Simulation summary

cubic Fe₁₁Si₅ [Pm-3m], Li on the Fe site (Li_Fe) (next to 8 Fe), 1 in 22 by PET-OMat-S (machine-learned potential) -> substitution energy 0.30 eV
cubic Rb₂NaCrCl₆ [Fm-3m], vanadium on the Cr site, 1 in 4 by PBEsol -> substitution energy -0.41 eV
triclinic Cu₂HfS₂Se [P-1], P on the Se site (P_Se), 1 in 4 by r²SCAN -> substitution energy 1.04 eV
rhombohedral Sc₄Rh₂AuCu [R-3m], Pd on the Cu site (Pd_Cu), 1 in 4 by r²SCAN -> substitution energy -1.23 eV
CaRu2Ga3 [Cmcm], Au substituting for Ru, 1 in 8 by SevenNet-0 (machine-learned potential) -> substitution energy 0.01 eV
trigonal Pt₅S₄Se₅Te [P3m1], In on the Pt site (In_Pt) (site 3 of 5), 1 in 15 by r2SCAN+D3(BJ) -> substitution energy -0.01 eV
orthorhombic KGa₃ [F222], Sn on the Ga site (Sn_Ga) (5-fold site), 1 in 18 by LDA (remark: doubtful: it includes the strain energy of another functional's geometry) -> substitution energy 0.54 eV
ramsdellite titanium(IV) oxide [Pnma], Cr on the Ti site (Cr_Ti), 1 in 8 by r2SCAN+rVV10 -> substitution energy 3.89 eV
trigonal NaBa₃Nb₂O₉ [P-3m1], F on the O site (F_O) (next to 2 Nb), 1 in 18 by PBEsol -> substitution energy -3.17 eV
trigonal IrSn [P-3m1], Ru on the Ir site (Ru_Ir), 1 in 18 by PBEsol -> substitution energy 0.67 eV
SnGeSi10 [Pmm2], Al substituting for Si (site 7 of 10), 1 in 20 by LDA (remark: doubtful: it includes the strain energy of another functional's geometry) -> substitution energy 0.75 eV
SrZn5 [P6/mmm], K substituting for Sr, 1 in 6 by HSE06 -> substitution energy 1.62 eV